La$_{2}$NiOs$_{3}$ [R$\bar{3}$m] by r2SCAN, quasi-harmonic to first order → mean linear thermal expansion coefficient at 300 K from r2SCAN 8.9 ppm/°C, mean α$_{L}$ (r²SCAN, 300–1000 K) 9.1 ppm/°C, average Grüneisen parameter at 300 K (r2SCAN) 1.95, r2SCAN thermal pressure coefficient at 300 K 4.29 MPa/K
Cs3RbTe3S3 [P1] by r2SCAN+rVV10 → formation energy -0.98 eV per atom
Fe$_{3}$Ga$_{2}$Te$_{3}$ [P$\bar{3}$m1] by r2SCAN meta-GGA (remark: the magnetic order is undecided) → magnetic moment 0.92 μB/atom
Na$_{6}$LaSb$_{3}$ [R$\bar{3}$m], (10$\bar{1}$4) surface plane by r2SCAN meta-GGA → surface energy 0.40 J m-2
HfTiO2S2 [P21] by r2SCAN+rVV10 → density ρ 6.32 g/cm3, formation energy ΔE$_{cp}$ relative to the most competing phases 94 meV/atom, cohesive energy of the solid 6.50 eV per atom
KTl$_{15}$Bi$_{4}$ [P4/mmm] by r2SCAN+rVV10 → cell volume per atom 30.4 Å^3/atom
CsGaP$_{2}$ [P2$_{1}$] by r2SCAN meta-GGA → formation energy -0.56 eV per atom
TiV2O7 [C2/c] by r2SCAN+U → density ρ 4.21 g/cm3, formation energy ΔE$_{cp}$ relative to the most competing phases 55 meV/atom